DFT results

According to PBEsol, C substituting for Si at the symmetric Σ3 [1-10] tilt grain boundary with (111) boundary plane in fluorite NiSi2 (Γ = 1/0.88 atoms/nm²) (remark: not checked against measurements) has a ΔE_seg for the lowest-energy segregation site, bulk NiSi2 substitutional reference (negative = attractive) of -0.35 eV.